{"compound": "infinite-layer CaCuO2", "method": "PBEsol+DMFT", "largest long-lived d-shell local moment in the paramagnetic state [μ_B]": 0.220, "largest instantaneous d-electron local moment [μ_B]": 0.789, "m*/m_band": 1.992}
{"compound": "Fr2AgInCl6", "space_group": "Fm-3m", "system": "bromine replacing chlorine, 1/24 substitution", "method": "HSE06", "calculated largest spacing between adjacent energy levels near the Fermi level [eV]": 2.422, "calculated E_LUMO − E_HOMO [eV]": 2.422}
{"compound": "(010) BaVSn2F8 surface", "space_group": "P-1", "system": "11.0 Å thick film", "method": "HISS", "EA [eV]": 2.01}
{"compound": "SrYAgSe3", "space_group": "P21/m", "method": "PBEsol", "remark": "without LO-TO splitting", "top zone-centre optical mode [cm-1]": 201}
{"compound": "ordered Ir3In0.5Al0.5", "space_group": "P4/mmm", "system": "neutral aluminum antisite on the iridium site (next to 4 Al and 8 Ir), supercell size: 32 atoms", "method": "vdW-DF3-opt1", "DOS within ~0.4 eV of E_F [states/eV per atom]": 0.961}
{"compound": "BaRhPtIn2", "space_group": "P4/nmm", "system": "neutral vacant rhodium site, supercell size: 30 atoms", "method": "MS1", "DOS within ~0.4 eV of E_F [states/eV per atom]": 0.511}
{"compound": "(100) MoAl surface", "space_group": "P4/nmm", "system": "4.8 Å thick film", "method": "SOGGA", "surface formation energy [J/m²]": 2.96}
{"compound": "(11-20) LaPdSi surface", "space_group": "P63/mmc", "system": "6.3 Å thick film", "method": "HSE06", "DOS within ~0.2 eV of E_F [states/eV per atom]": 0.680}
{"compound": "CaScZnGa", "space_group": "F-43m", "method": "PET-OMat-S (machine-learned potential)", "G_H [GPa]": 31.36, "E_VRH [GPa]": 78.34, "C11 [GPa]": 75.27, "C12 [GPa]": 40.39, "C44 [GPa]": 46.44, "Voigt-Reuss-Hill Poisson ratio ν_VRH": 0.249}
{"compound": "(001) Mo2BC surface", "space_group": "Cmcm", "system": "9.1 Å thick film", "method": "BEEF-vdW", "vacuum work function [eV]": 4.65}
{"compound": "(100) SrZnSb2 surface", "space_group": "I4/mmm", "system": "6.5 Å thick film", "method": "r²SCAN", "mean distance to the closest neighbouring atom [Å]": 2.924, "film thickness (nucleus to nucleus) [Å]": 4.888, "shortest interatomic distance d_min [Å]": 2.595}
{"compound": "Sr2Au6Ge3", "space_group": "P31m", "system": "silver replacing gold (3-fold site), 1/18 substitution", "method": "rev-vdW-DF2", "DOS within ~0.4 eV of E_F [states/eV per atom]": 0.394}